Simulation summary

Crystal	Symmetry	Case	Theory	Remark	Result
BaSrCa2Cu2N2	Amm2, No. 38	-	LDA	-	computed E_gap 0.00 eV
MoNi5	Cmmm, No. 65	iron substituting for nickel (FeNi) (site 3 of 3), substituted fraction x = 1/30	r2SCAN	-	unit-cell edge length a 3.558 Å; b lattice parameter 10.60 Å; c 3.581 Å; average distance from the dopant site to its 12 nearest neighbors 2.526 Å; relative change in mean atomic volume 0.464 %
Nb4W3	Cm, No. 8	(010) facet, d_slab = 6.4 Å	HSE06	doubtful: it includes the strain energy of another functional's geometry	surface energy per unit area 3.41 J/m^2
Pt2NiCuAl6	Cm, No. 8	(010) facet, d_slab = 4.1 Å	HSE06	-	computed E_gap 0.00 eV
Na5HCl4	R-3m, No. 166	(11-20) facet, d_slab = 3.9 Å	r2SCAN	-	computed E_gap 3.95 eV
RbHg2InTe4	I222, No. 23	(010) facet, d_slab = 13.2 Å	PET-MAD-S 1.6 (machine-learned potential)	-	surface energy per unit area 0.13 J/m^2
NbS	P-3m1, No. 164	lead substituting for niobium (PbNb), substituted fraction x = 1/18	rMS-RPBEl	doubtful: it includes the strain energy of another functional's geometry	substitutional energy 3.56 eV
LuTeH	P-6m2, No. 187	(11-20) facet, d_slab = 7.7 Å	HSE06	-	computed E_gap 2.17 eV